[r²SCAN ΔSCF] amorphous InGaZnO4 (cooled at 270 K/ps), In atom (with a share of the trapped electrons; neighbours O at 2.09, 2.13 and 2.36 Å; nearest metal In at 2.74 Å; 2.5 Å from the defect) at an O vacancy holding one H (charge -1; as H on metal; the missing O was bonded to 2 In and 2 Zn; nearest metals Zn at 1.9 Å, In at 2.0 Å, In at 2.5 Å, Zn at 2.8 Å and In at 3.5 Å) (remark: not checked against measurements; a learned potential made the glass; metals trap two of the electrons, and in HSE06 such forms are almost never as stable as charge +1; includes a lasting rearrangement of the glass; without the cell's charged background, about 0.2 eV higher per unit of positive charge): In 3d BE shift vs. mean In BE of the defect-free film = -0.05 eV
[transition-state theory on ωB97M-V//r²SCAN+rVV10] methylated amorphous SiO2 (a model of SiOCH), with 2.8 Si-CH3 and 1.4 OH per nm², reaction O-H* + Ru(tmm)(CO)3 → O-Ru(CO)3(tmm·H)* (Ru(tmm)(CO)3 = tricarbonyl(trimethylenemethane)ruthenium) at a full inhibitor layer of (dimethylamino)dimethyl(octyl)silane (bound by SiMe2(nOct)(NMe2) + H* → SiC10H23* + C2H7N; 0.7 per nm²), 1.45 nm² cell, gas at 10 Pa (remark: not checked against measurements; one patch of a glass that a learned potential made; the product can fall back, so it assumes a further step that takes 1 s; the slab may have a lower form; with estimated vibrations): common logarithm of the net per-site reaction rate in s⁻¹ at 150 °C, competition from other reactions ignored = -28.0, common logarithm of the net per-site reaction rate in s⁻¹ at 250 °C, competition from other reactions ignored = -25.3, common logarithm of the net per-site reaction rate in s⁻¹ at 350 °C, competition from other reactions ignored = -23.5
[ωB97M-V//PBE0-D3(BJ)] gas-phase reaction NH2CH2CH2NH2 → CH2CH2NH2 + NH2 (remark: not checked against measurements): reaction enthalpy at 298 K = 364.4 kJ/mol
[ωB97M-V//ωB97X-D3(BJ)] gas-phase dissociative ionization e⁻ + Nb(NtBu)F3 → Nb(NtBu)F2⁺ + F + 2 e⁻ (remark: not checked against measurements): thermochemical threshold Eth(0 K) = 13.81 eV
[r²SCAN] Al,Sc-codoped t-ZrO2 (P42/nmc) with 6.25% Al and 6.25% Sc on the cation sublattice and 3.12% of O sites vacant for charge compensation, cell and ions relaxed to zero stress, single Zr28Al2Sc2O62 SQS cell (remark: not checked against measurements; the tetragonal cell is distorted, and is tetragonal only on average): average ion-clamped dielectric constant ε∞ = 4.89
[rev-vdW-DF2] ZnO(10-10) (wurtzite, hydroxylated, terminal OH 3.0/nm², bridging OH 3.0/nm², H2O 3.0/nm²), band of the bend of OH bonded to Zn (mixed with the torsion of OH2 bonded to Zn; 4 modes per cell), 1.3 nm² surface cell (remark: not checked against measurements): integrated IR absorption intensity per cell, polarised along the surface normal = 9.0 km/mol
[LAK] oxygen vacancy defect in an amorphous Al2O3 capacitor with top and bottom Ru(0001) electrodes, d = 2.2 Å from the electrode's outermost plane, interface 2, 2 Al + 1 Ru coordination, 10.5×10¹³ cm^-2 (remark: one site in one model): defect-induced gain in Bader electrons of the electrode = 1.39
[PBEsol on rescaled r²SCAN geometries] elemental silver (Ag) (Fm-3m), free-standing 1.19 nm thick (111) film, thickness 5 ML, temperature 300 K, current direction [10-1] (remark: not checked against measurements): width-normalised ballistic conductance for a chemical potential shift of -0.2 eV = 14.0 G₀/nm, width-normalised ballistic conductance for a chemical potential shift of -0.1 eV = 14.0 G₀/nm, width-normalised ballistic conductance for a chemical potential shift of +0.1 eV = 14.2 G₀/nm, width-normalised ballistic conductance for a chemical potential shift of +0.2 eV = 14.4 G₀/nm
[B2GP-PLYP-D3(BJ)//ωB97X-D3(BJ)] gas-phase dissociative electron attachment e⁻ + AlBr3(SMe2) → AlBr2(SMe2)⁻ + Br (remark: not checked against measurements): thermochemical threshold Eth(0 K) = 2.75 eV
[GGA-PBEsol] interstitial-site O at the 70° asymmetric boundary joining (10 -6 -4 1) and (8 -6 -2 -9) grain surfaces in Ru (hcp), number 56 of 137 candidate sites, most stable first, ranked by a machine-learned force field, solute areal density 0.99 nm⁻² (remark: not checked against measurements): segregation energy E_seg, referenced to the lowest-energy site in bulk Ru (negative means segregation is favorable) = -1.04 eV
[harmonic transition-state theory on RPBE//rev-vdW-DF2] dissociation of adsorbed SiH3 into adsorbed SiH2 and H on Mo(321): log10 k_fwd (s⁻¹) at 200 °C = 12.8, log10 k_fwd (s⁻¹) at 300 °C = 12.9, log10 k_fwd (s⁻¹) at 400 °C = 13.0, log10 of the backward rate constant in site⁻¹ s⁻¹ at 300 °C and unit coverages = 8.0
[ωB97X-D3(BJ)] gaseous CClI2⁺, singlet, cation of: chlorodiiodomethyl radical: harmonic wavenumber of normal mode 1 of 6 in order of increasing frequency = 138 cm⁻¹, harmonic wavenumber of normal mode 2 of 6 in order of increasing frequency = 206 cm⁻¹, harmonic wavenumber of normal mode 3 of 6 in order of increasing frequency = 339 cm⁻¹, harmonic wavenumber of normal mode 4 of 6 in order of increasing frequency = 409 cm⁻¹, harmonic wavenumber of normal mode 5 of 6 in order of increasing frequency = 845 cm⁻¹, harmonic wavenumber of normal mode 6 of 6 in order of increasing frequency = 987 cm⁻¹
[optB86b-vdW] van der Waals homobilayer of HfSe2 (twist angle θ = 0°, AbC BcA stacking), registry given bottom first, anions in caps (remark: not checked against measurements): rigid-layer shear (C) mode frequency = 8.7 cm⁻¹, wavenumber of the rigid-layer breathing mode = 26.2 cm⁻¹
[DD-PBE0 on HSE06 geometries] diamond cubic silicon, O_i-N_i complex, charge 0, spin 1/2, about Cs symmetry, nucleus: Si with 4 Si at 2.34 to 2.36 Å, 3.78 Å from the atom with the most spin, mean of 2 alike (remark: this charge is never the stable one; the isotropic part lacks core polarization): ²⁹Si a_iso = -23.1 MHz, anisotropic part b of the silicon-29 hyperfine interaction (where A∥ = a + 2b) = -3.47 MHz
[ωB97M-V/SMD//B3LYP-D4 with no outer waters] aqueous-phase [In(C5H5N)(H2O)5]3+, octahedral, singlet, ligand bound by 1 ring N; ligand, in any protonation state: pyridine: HOMO eigenvalue = -10.319 eV, E_LUMO (possibly a diffuse state) = -0.147 eV, Gibbs energy of solvation in a continuum solvent = -1793.7 kJ/mol, dipole moment μ about the centre of mass = 12.87 D
[optB88-vdW//rev-vdW-DF2] Ni2Si (Pnma), (110) surface, outer planes as cut: Ni/Ni/Ni/Ni at depths of 0.0/0.4/0.6/1.0 Å, axes: 5.0 × 3.7 × 7.0 Å (remark: not checked against measurements): vacuum work function = 4.9 eV; vs lab value: Ni2Si (Pnma): work function = 4.79 eV (polycrystal)